First-principles data

AgAlTe2(110) [I-42d] covered by W(110) [Pm-3n] by r2SCAN+rVV10 → shortest distance across 2.60 Å, interface dipole 0.03 eV
GaAs(110) [F-43m]/CuGaSe2(110) [I-42d] heterojunction by r2SCAN+rVV10 (remark: this method missed its lab check) → conduction offset (film less substrate) 0.29 eV
V2O5(001) [P21/m]/Sr3SiO5(101) [P4/ncc] heterojunction by r2SCAN+rVV10 with HSE06 band edges → valence offset (film less substrate) -1.90 eV, conduction offset (film less substrate) -4.67 eV
V3Rh in contact with Ge(111) by r2SCAN with HSE06 band edges (remark: this method failed its lab check) → electron barrier 0.59 eV, hole barrier 0.06 eV
Be(0001) on Ga2O3(100) (β-gallia structure) by r2SCAN+rVV10 (remark: this method failed its lab check) → work of separation 0.48 J/m², work of adhesion (at most twice the metal's surface energy) 0.48 J/m², contact angle 139 degrees
Hf2Pd in contact with β-Ga2O3(001) by r2SCAN → interface energy -3.94 J/m²
Ca on AlGaSb2(110) by r2SCAN → interface energy -2.54 J/m²
Sb2AsS2 homobilayer by r2SCAN+rVV10 (remark: this method failed a lab check: normal stiffness) → normal stiffness 101.8 GPa/nm